Relaxed structures from a DFT study of atomic Cl adsorbed on Co/Si-terminated CoSi(100) precovered with 1.9 (EtCp) per nm²

They can include metastable forms and reference structures, such as a clean host or a free molecule. Learned potentials proposed many of the starting structures, and made any amorphous part.

A slab (C21ClCo64H27Si64), relaxed in rev-vdW-DF2 with the first 64 atoms held:
177
Lattice="12.4992 0 0 0 12.4992 0 0 0 25" pbc="T T F"
Co 0 2.219 6
Co 6.25 2.219 6
Co 3.125 5.344 6
Co 9.374 5.344 6
Co 0 8.469 6
Co 6.25 8.469 6
Co 3.125 11.594 6
Co 9.374 11.594 6
Si 0.983 0 6.055
Si 7.232 0 6.055
Si 4.107 3.125 6.055
Si 10.357 3.125 6.055
Si 0.983 6.25 6.055
Si 7.232 6.25 6.055
Si 4.107 9.374 6.055
Si 10.357 9.374 6.055
Si 4.687 0.58 6.874
Si 10.937 0.58 6.874
Co 2.468 1.562 6.929
Co 8.718 1.562 6.929
Si 1.562 3.704 6.874
Si 7.812 3.704 6.874
Co 5.593 4.687 6.929
Co 11.842 4.687 6.929
Si 4.687 6.829 6.874
Si 10.937 6.829 6.874
Co 2.468 7.812 6.929
Co 8.718 7.812 6.929
Si 1.562 9.954 6.874
Si 7.812 9.954 6.874
Co 5.593 10.937 6.929
Co 11.842 10.937 6.929
Co 4.687 2.468 8.21
Co 10.937 2.468 8.21
Co 1.562 5.593 8.21
Co 7.812 5.593 8.21
Co 4.687 8.718 8.21
Co 10.937 8.718 8.21
Co 1.562 11.842 8.21
Co 7.812 11.842 8.21
Si 0.58 1.562 8.264
Si 6.829 1.562 8.264
Si 3.704 4.687 8.264
Si 9.954 4.687 8.264
Si 0.58 7.812 8.264
Si 6.829 7.812 8.264
Si 3.704 10.937 8.264
Si 9.954 10.937 8.264
Co 5.344 0 9.139
Co 11.594 0 9.139
Si 3.125 0.983 9.084
Si 9.374 0.983 9.084
Co 2.219 3.125 9.139
Co 8.469 3.125 9.139
Si 0 4.107 9.084
Si 6.25 4.107 9.084
Co 5.344 6.25 9.139
Co 11.594 6.25 9.139
Si 3.125 7.232 9.084
Si 9.374 7.232 9.084
Co 2.219 9.374 9.139
Co 8.469 9.374 9.139
Si 0 10.357 9.084
Si 6.25 10.357 9.084
Co 0.026 2.232 10.422
Co 6.263 2.228 10.427
Co 3.149 5.345 10.42
Co 9.394 5.344 10.422
Co 0.009 8.457 10.417
Co 6.264 8.466 10.42
Co 3.141 11.604 10.424
Co 9.388 11.604 10.42
Si 0.987 0.008 10.483
Si 7.238 0.009 10.489
Si 4.109 3.118 10.508
Si 10.367 3.127 10.483
Si 0.989 6.251 10.483
Si 7.234 6.255 10.477
Si 4.105 9.358 10.487
Si 10.353 9.357 10.486
Si 4.708 0.559 11.309
Si 10.953 0.571 11.293
Co 8.734 1.565 11.339
Si 1.604 3.686 11.329
Si 7.835 3.682 11.321
Co 5.594 4.677 11.343
Co 11.858 4.682 11.332
Si 4.699 6.796 11.345
Si 10.949 6.799 11.34
Co 2.468 7.781 11.327
Co 8.716 7.782 11.322
Si 1.559 9.937 11.288
Si 7.822 9.948 11.29
Co 5.604 10.903 11.305
Co 11.844 10.903 11.286
Co 2.486 1.546 11.373
Co 4.72 2.435 12.632
Co 11.004 2.485 12.598
Co 1.622 5.607 12.581
Co 7.853 5.594 12.564
Co 4.697 8.689 12.582
Co 10.94 8.687 12.584
Co 1.586 11.851 12.569
Co 7.865 11.873 12.598
Si 0.617 1.538 12.819
Si 6.856 1.521 12.845
Si 9.957 4.665 12.8
Si 3.717 10.915 12.817
Si 9.989 10.908 12.825
Si 3.723 4.655 12.863
Si 0.577 7.769 12.864
Si 6.839 7.77 12.864
Si 0.12 4.043 13.433
Si 6.347 4.022 13.44
Co 2.179 9.349 13.379
Co 8.447 9.353 13.378
Si 0.063 10.29 13.425
Si 6.341 10.269 13.424
Co 5.39 12.38 13.411
Co 11.596 12.435 13.386
Si 9.498 0.913 13.461
Co 8.481 3.008 13.548
Co 11.641 6.096 13.549
Si 3.218 0.832 13.575
Co 2.215 3.055 13.564
Co 5.414 6.103 13.553
Si 3.151 7.196 13.573
Si 9.392 7.182 13.586
H 5.447 0.019 15.301
H 8.772 9.622 15.31
C 1.837 2.06 15.427
C 4.514 5.995 15.443
H 2.346 9.499 15.374
C 2.702 0.841 15.512
C 10.742 5.955 15.45
C 3.356 6.94 15.545
H 0.756 2.006 15.568
C 9.586 6.907 15.554
Cl 8.523 3.362 15.741
H 4.413 4.939 15.661
H 10.605 4.894 15.663
C 5.695 6.748 15.651
C 11.918 6.708 15.669
C 2.642 3.16 15.811
H 2.253 12.373 15.768
H 0.396 6.275 15.88
H 6.665 6.304 15.872
H 8.658 6.534 16.002
H 2.42 6.589 15.998
C 5.306 8.103 16
C 11.534 8.061 16.039
C 3.938 8.213 15.998
C 10.167 8.172 16.037
H 10.829 10.938 15.967
H 2.255 4.15 16.05
H 3.731 10.336 16.113
C 3.947 1.28 16.15
H 6.002 8.919 16.203
C 3.111 9.434 16.208
C 5.091 0.357 16.346
C 3.926 2.652 16.252
H 12.235 8.863 16.267
C 9.334 9.385 16.272
H 6.721 1.782 16.616
H 4.763 3.256 16.604
C 10.077 10.636 16.715
H 9.385 11.481 16.845
H 4.74 11.91 16.79
H 8.516 9.143 16.976
C 6.295 0.894 17.1
H 7.089 0.135 17.151
C 2.335 9.447 17.53
H 1.714 8.547 17.639
H 1.678 10.328 17.593
H 10.595 10.466 17.671
H 6.014 1.161 18.131
H 3.033 9.479 18.38

A slab (C21ClCo64H27Si64), relaxed in rev-vdW-DF2 with the first 64 atoms held:
177
Lattice="12.4992 0 0 0 12.4992 0 0 0 25" pbc="T T F"
Co 0 2.219 6
Co 6.25 2.219 6
Co 3.125 5.344 6
Co 9.374 5.344 6
Co 0 8.469 6
Co 6.25 8.469 6
Co 3.125 11.594 6
Co 9.374 11.594 6
Si 0.983 0 6.055
Si 7.232 0 6.055
Si 4.107 3.125 6.055
Si 10.357 3.125 6.055
Si 0.983 6.25 6.055
Si 7.232 6.25 6.055
Si 4.107 9.374 6.055
Si 10.357 9.374 6.055
Si 4.687 0.58 6.874
Si 10.937 0.58 6.874
Co 2.468 1.562 6.929
Co 8.718 1.562 6.929
Si 1.562 3.704 6.874
Si 7.812 3.704 6.874
Co 5.593 4.687 6.929
Co 11.842 4.687 6.929
Si 4.687 6.829 6.874
Si 10.937 6.829 6.874
Co 2.468 7.812 6.929
Co 8.718 7.812 6.929
Si 1.562 9.954 6.874
Si 7.812 9.954 6.874
Co 5.593 10.937 6.929
Co 11.842 10.937 6.929
Co 4.687 2.468 8.21
Co 10.937 2.468 8.21
Co 1.562 5.593 8.21
Co 7.812 5.593 8.21
Co 4.687 8.718 8.21
Co 10.937 8.718 8.21
Co 1.562 11.842 8.21
Co 7.812 11.842 8.21
Si 0.58 1.562 8.264
Si 6.829 1.562 8.264
Si 3.704 4.687 8.264
Si 9.954 4.687 8.264
Si 0.58 7.812 8.264
Si 6.829 7.812 8.264
Si 3.704 10.937 8.264
Si 9.954 10.937 8.264
Co 5.344 0 9.139
Co 11.594 0 9.139
Si 3.125 0.983 9.084
Si 9.374 0.983 9.084
Co 2.219 3.125 9.139
Co 8.469 3.125 9.139
Si 0 4.107 9.084
Si 6.25 4.107 9.084
Co 5.344 6.25 9.139
Co 11.594 6.25 9.139
Si 3.125 7.232 9.084
Si 9.374 7.232 9.084
Co 2.219 9.374 9.139
Co 8.469 9.374 9.139
Si 0 10.357 9.084
Si 6.25 10.357 9.084
Co 0.022 2.228 10.422
Co 6.268 2.224 10.422
Co 9.396 5.344 10.422
Co 3.148 5.351 10.416
Co 0.01 8.46 10.419
Co 6.261 8.475 10.424
Co 3.14 11.594 10.419
Co 9.39 11.602 10.423
Si 0.986 0 10.492
Si 7.236 0.009 10.485
Si 4.112 3.113 10.49
Si 10.367 3.124 10.485
Si 0.986 6.258 10.487
Si 7.235 6.257 10.476
Si 4.106 9.361 10.499
Si 10.354 9.357 10.491
Si 4.701 0.551 11.339
Si 10.959 0.568 11.299
Co 2.482 1.529 11.324
Co 8.735 1.557 11.333
Si 1.586 3.697 11.291
Si 7.841 3.678 11.318
Co 5.601 4.678 11.321
Co 11.856 4.678 11.335
Si 4.703 6.805 11.349
Si 10.949 6.795 11.345
Co 2.473 7.782 11.328
Co 8.715 7.782 11.323
Si 1.561 9.939 11.29
Si 7.821 9.947 11.294
Co 5.596 10.926 11.332
Co 11.855 10.903 11.296
Co 4.718 2.446 12.595
Co 10.998 2.476 12.597
Co 1.625 5.621 12.582
Co 7.853 5.589 12.562
Co 4.697 8.689 12.607
Co 10.943 8.681 12.588
Co 1.611 11.86 12.596
Co 7.861 11.872 12.591
Si 6.843 1.512 12.833
Si 9.954 4.649 12.808
Si 3.739 4.69 12.814
Si 3.728 10.917 12.82
Si 9.99 10.903 12.826
Si 0.626 1.54 12.87
Si 0.58 7.768 12.874
Si 6.84 7.769 12.876
Co 2.232 3.1 13.381
Si 0.134 4.027 13.437
Si 6.345 4.001 13.419
Co 8.45 9.349 13.381
Co 2.184 9.352 13.379
Si 0.075 10.285 13.438
Si 6.347 10.266 13.44
Co 11.6 12.429 13.399
Si 9.497 0.902 13.455
Co 8.478 2.985 13.547
Co 5.428 6.086 13.547
Co 5.401 12.369 13.536
Si 3.175 0.924 13.581
Co 11.638 6.082 13.553
Si 3.155 7.206 13.608
Si 9.385 7.175 13.582
H 2.475 3.377 15.335
H 8.759 9.6 15.303
C 4.505 5.835 15.396
C 10.707 5.917 15.444
C 9.556 6.877 15.545
C 4.567 12.202 15.454
C 3.3 0.498 15.559
H 4.406 4.767 15.573
C 3.343 6.771 15.569
H 4.591 11.133 15.643
C 5.631 0.592 15.738
H 10.565 4.856 15.653
C 5.684 6.579 15.664
C 11.888 6.665 15.668
H 2.467 9.493 15.737
Cl 8.44 3.206 15.76
H 2.372 0.007 15.871
H 6.673 0.312 15.888
H 6.651 6.12 15.871
H 0.361 6.225 15.887
H 2.402 6.368 15.96
H 8.62 6.511 15.982
C 11.508 8.019 16.037
C 10.142 8.137 16.035
H 10.816 10.905 15.974
C 3.694 1.793 16.111
C 5.073 1.863 16.132
C 5.285 7.892 16.142
C 3.917 7.986 16.172
H 0.856 1.738 16.328
C 2.712 2.891 16.339
H 12.211 8.82 16.26
C 9.316 9.355 16.267
H 5.676 2.731 16.404
H 5.978 8.682 16.44
C 3.074 9.135 16.611
C 10.063 10.6 16.719
H 3.177 3.7 16.925
H 3.711 9.979 16.912
H 9.374 11.446 16.858
C 1.384 2.466 16.963
H 8.492 9.117 16.965
H 0.718 3.333 17.09
H 1.48 7.933 17.525
H 10.581 10.42 17.674
C 2.13 8.785 17.769
H 1.545 2.01 17.952
H 1.486 9.641 18.021
H 2.71 8.518 18.664

A slab (C21ClCo64H27Si64), relaxed in rev-vdW-DF2 with the first 64 atoms held:
177
Lattice="12.4992 0 0 0 12.4992 0 0 0 25" pbc="T T F"
Co 0 2.219 6
Co 6.25 2.219 6
Co 3.125 5.344 6
Co 9.374 5.344 6
Co 0 8.469 6
Co 6.25 8.469 6
Co 3.125 11.594 6
Co 9.374 11.594 6
Si 0.983 0 6.055
Si 7.232 0 6.055
Si 4.107 3.125 6.055
Si 10.357 3.125 6.055
Si 0.983 6.25 6.055
Si 7.232 6.25 6.055
Si 4.107 9.374 6.055
Si 10.357 9.374 6.055
Si 4.687 0.58 6.874
Si 10.937 0.58 6.874
Co 2.468 1.562 6.929
Co 8.718 1.562 6.929
Si 1.562 3.704 6.874
Si 7.812 3.704 6.874
Co 5.593 4.687 6.929
Co 11.842 4.687 6.929
Si 4.687 6.829 6.874
Si 10.937 6.829 6.874
Co 2.468 7.812 6.929
Co 8.718 7.812 6.929
Si 1.562 9.954 6.874
Si 7.812 9.954 6.874
Co 5.593 10.937 6.929
Co 11.842 10.937 6.929
Co 4.687 2.468 8.21
Co 10.937 2.468 8.21
Co 1.562 5.593 8.21
Co 7.812 5.593 8.21
Co 4.687 8.718 8.21
Co 10.937 8.718 8.21
Co 1.562 11.842 8.21
Co 7.812 11.842 8.21
Si 0.58 1.562 8.264
Si 6.829 1.562 8.264
Si 3.704 4.687 8.264
Si 9.954 4.687 8.264
Si 0.58 7.812 8.264
Si 6.829 7.812 8.264
Si 3.704 10.937 8.264
Si 9.954 10.937 8.264
Co 5.344 0 9.139
Co 11.594 0 9.139
Si 3.125 0.983 9.084
Si 9.374 0.983 9.084
Co 2.219 3.125 9.139
Co 8.469 3.125 9.139
Si 0 4.107 9.084
Si 6.25 4.107 9.084
Co 5.344 6.25 9.139
Co 11.594 6.25 9.139
Si 3.125 7.232 9.084
Si 9.374 7.232 9.084
Co 2.219 9.374 9.139
Co 8.469 9.374 9.139
Si 0 10.357 9.084
Si 6.25 10.357 9.084
Co 0.022 2.228 10.422
Co 6.268 2.224 10.423
Co 9.396 5.344 10.422
Co 3.148 5.35 10.416
Co 0.01 8.459 10.418
Co 6.261 8.475 10.424
Co 3.14 11.595 10.419
Co 9.39 11.602 10.423
Si 0.986 0 10.492
Si 7.236 0.009 10.485
Si 4.112 3.113 10.49
Si 10.367 3.124 10.485
Si 0.986 6.258 10.486
Si 7.235 6.257 10.476
Si 4.105 9.362 10.498
Si 10.354 9.357 10.491
Si 4.702 0.551 11.339
Si 10.958 0.568 11.299
Co 2.482 1.529 11.325
Co 8.735 1.557 11.333
Si 1.586 3.697 11.291
Si 7.84 3.678 11.319
Co 5.601 4.679 11.322
Co 11.857 4.677 11.335
Si 4.703 6.805 11.348
Si 10.949 6.795 11.345
Co 2.473 7.782 11.327
Co 8.715 7.781 11.323
Si 1.561 9.939 11.29
Si 7.821 9.947 11.294
Co 5.596 10.926 11.332
Co 11.854 10.903 11.296
Co 4.718 2.445 12.596
Co 10.998 2.476 12.597
Co 1.625 5.621 12.582
Co 7.853 5.589 12.562
Co 4.697 8.689 12.606
Co 10.942 8.68 12.588
Co 1.61 11.86 12.596
Co 7.86 11.872 12.59
Si 6.842 1.512 12.834
Si 9.953 4.649 12.808
Si 3.74 4.69 12.815
Si 3.727 10.917 12.82
Si 9.99 10.903 12.826
Si 0.626 1.54 12.871
Si 0.58 7.768 12.874
Si 6.84 7.77 12.875
Co 2.232 3.1 13.381
Si 0.135 4.027 13.438
Si 6.344 4.004 13.421
Co 8.45 9.348 13.381
Co 2.183 9.351 13.378
Si 0.075 10.285 13.438
Si 6.348 10.265 13.438
Co 11.6 12.429 13.398
Si 9.497 0.902 13.455
Co 8.478 2.985 13.547
Co 5.426 6.091 13.547
Co 5.402 12.366 13.536
Si 3.174 0.925 13.581
Co 11.638 6.081 13.552
Si 3.155 7.204 13.607
Si 9.385 7.173 13.581
H 2.502 3.38 15.337
H 8.748 9.59 15.302
C 4.513 5.848 15.4
C 10.709 5.915 15.443
C 4.557 12.187 15.447
C 9.556 6.871 15.544
C 3.299 0.496 15.556
H 4.428 4.779 15.583
C 3.34 6.771 15.569
H 4.57 11.116 15.633
C 5.632 0.564 15.73
H 10.572 4.853 15.654
C 5.681 6.609 15.665
C 11.887 6.668 15.667
H 2.414 9.473 15.746
Cl 8.445 3.204 15.761
H 2.368 0.014 15.872
H 6.67 0.27 15.885
H 0.362 6.232 15.886
H 6.655 6.165 15.871
H 2.401 6.356 15.956
H 8.621 6.5 15.979
C 11.502 8.021 16.038
C 10.136 8.133 16.035
H 10.798 10.903 15.976
C 3.71 1.786 16.11
C 5.089 1.841 16.129
C 5.266 7.918 16.141
C 3.896 7.993 16.172
H 0.872 1.761 16.345
C 2.74 2.894 16.341
H 12.202 8.824 16.261
C 9.304 9.347 16.266
H 5.701 2.702 16.4
H 5.948 8.717 16.438
C 3.037 9.128 16.614
C 10.045 10.595 16.72
H 3.217 3.699 16.923
H 3.66 9.985 16.907
H 9.352 11.438 16.857
C 1.412 2.484 16.975
H 8.479 9.105 16.962
H 0.756 3.358 17.105
H 1.473 7.901 17.547
H 10.561 10.418 17.676
C 2.112 8.763 17.783
H 1.574 2.028 17.963
H 1.456 9.608 18.044
H 2.707 8.507 18.672

A slab (C21ClCo64H27Si64), relaxed in rev-vdW-DF2 with the first 64 atoms held:
177
Lattice="12.4992 0 0 0 12.4992 0 0 0 25" pbc="T T F"
Co 0 2.219 6
Co 6.25 2.219 6
Co 3.125 5.344 6
Co 9.374 5.344 6
Co 0 8.469 6
Co 6.25 8.469 6
Co 3.125 11.594 6
Co 9.374 11.594 6
Si 0.983 0 6.055
Si 7.232 0 6.055
Si 4.107 3.125 6.055
Si 10.357 3.125 6.055
Si 0.983 6.25 6.055
Si 7.232 6.25 6.055
Si 4.107 9.374 6.055
Si 10.357 9.374 6.055
Si 4.687 0.58 6.874
Si 10.937 0.58 6.874
Co 2.468 1.562 6.929
Co 8.718 1.562 6.929
Si 1.562 3.704 6.874
Si 7.812 3.704 6.874
Co 5.593 4.687 6.929
Co 11.842 4.687 6.929
Si 4.687 6.829 6.874
Si 10.937 6.829 6.874
Co 2.468 7.812 6.929
Co 8.718 7.812 6.929
Si 1.562 9.954 6.874
Si 7.812 9.954 6.874
Co 5.593 10.937 6.929
Co 11.842 10.937 6.929
Co 4.687 2.468 8.21
Co 10.937 2.468 8.21
Co 1.562 5.593 8.21
Co 7.812 5.593 8.21
Co 4.687 8.718 8.21
Co 10.937 8.718 8.21
Co 1.562 11.842 8.21
Co 7.812 11.842 8.21
Si 0.58 1.562 8.264
Si 6.829 1.562 8.264
Si 3.704 4.687 8.264
Si 9.954 4.687 8.264
Si 0.58 7.812 8.264
Si 6.829 7.812 8.264
Si 3.704 10.937 8.264
Si 9.954 10.937 8.264
Co 5.344 0 9.139
Co 11.594 0 9.139
Si 3.125 0.983 9.084
Si 9.374 0.983 9.084
Co 2.219 3.125 9.139
Co 8.469 3.125 9.139
Si 0 4.107 9.084
Si 6.25 4.107 9.084
Co 5.344 6.25 9.139
Co 11.594 6.25 9.139
Si 3.125 7.232 9.084
Si 9.374 7.232 9.084
Co 2.219 9.374 9.139
Co 8.469 9.374 9.139
Si 0 10.357 9.084
Si 6.25 10.357 9.084
Co 0.027 2.219 10.423
Co 6.271 2.225 10.418
Co 3.139 5.339 10.42
Co 9.385 5.343 10.415
Co 0.019 8.48 10.423
Co 6.266 8.466 10.415
Co 3.131 11.605 10.422
Co 9.395 11.608 10.423
Si 7.239 0.004 10.48
Si 4.108 3.127 10.495
Si 10.365 3.126 10.483
Si 0.982 6.234 10.486
Si 7.233 6.234 10.489
Si 4.112 9.374 10.488
Si 10.361 9.383 10.476
Si 0.98 12.497 10.509
Si 4.702 0.562 11.294
Si 10.974 0.559 11.332
Co 8.73 1.565 11.329
Si 1.575 3.669 11.349
Si 7.829 3.678 11.347
Co 5.596 4.654 11.331
Co 11.843 4.655 11.322
Si 4.697 6.824 11.29
Si 10.936 6.816 11.289
Co 2.489 7.781 11.302
Co 8.719 7.802 11.312
Si 1.58 9.935 11.306
Si 7.82 9.938 11.319
Co 5.601 10.909 11.288
Co 2.477 1.548 11.36
Co 11.847 10.915 11.371
Co 4.753 2.463 12.592
Co 10.998 2.482 12.581
Co 1.575 5.57 12.576
Co 7.822 5.563 12.589
Co 10.965 8.729 12.565
Co 4.774 8.768 12.611
Co 1.577 11.807 12.619
Co 7.85 11.852 12.581
Si 6.868 1.551 12.844
Si 0.598 7.796 12.814
Si 6.867 7.775 12.797
Si 9.967 10.89 12.811
Si 0.593 1.519 12.87
Si 3.715 4.648 12.857
Si 9.961 4.65 12.865
Si 3.725 10.917 12.851
Si 9.479 0.903 13.429
Co 5.32 6.235 13.38
Co 11.566 6.229 13.372
Si 3.224 7.158 13.426
Si 9.452 7.157 13.449
Co 2.27 9.264 13.401
Co 5.357 12.431 13.396
Si 3.244 0.885 13.467
Co 8.477 9.26 13.495
Si 6.341 10.335 13.495
Co 2.28 2.983 13.551
Co 8.538 2.972 13.561
Si 0.026 4.08 13.57
Si 6.279 4.073 13.585
Si 0.094 10.208 13.572
Co 11.574 12.417 13.563
H 2.324 9.372 15.277
C 7.601 2.777 15.44
C 1.375 2.908 15.449
H 5.625 6.423 15.364
H 11.762 6.464 15.364
C 11.231 11.404 15.443
C 0.227 3.864 15.55
C 12.145 10.22 15.521
C 2.565 3.651 15.643
C 6.471 3.762 15.552
Cl 7.586 9.749 15.554
H 10.153 11.305 15.576
H 7.459 1.718 15.657
H 1.26 1.854 15.666
C 8.804 3.497 15.659
C 11.994 0.041 15.802
H 11.734 9.243 15.803
H 9.761 3.032 15.891
H 3.535 3.208 15.86
H 11.573 1.016 16.044
H 5.528 3.425 15.998
H 11.787 3.526 16.005
C 8.454 4.86 16.023
C 2.19 5.013 15.981
C 7.092 5.013 16.025
C 0.825 5.137 15.986
H 0.667 7.264 16.109
C 0.891 10.717 16.121
H 3.655 11.376 16.087
H 9.171 5.657 16.223
H 2.892 5.826 16.169
C 6.319 6.266 16.247
C 0.023 6.375 16.198
H 6.984 7.143 16.249
C 0.808 12.085 16.222
C 2.099 9.868 16.29
H 1.622 0.225 16.561
H 4.205 9.856 16.82
C 3.364 10.563 16.771
H 1.87 8.987 16.917
H 4.782 5.378 17.533
C 5.45 6.252 17.509
C 11.748 6.4 17.52
H 11.111 5.51 17.628
H 4.832 7.161 17.567
H 11.104 7.291 17.584
H 3.217 10.992 17.774
H 6.085 6.214 18.407
H 12.446 6.417 18.371
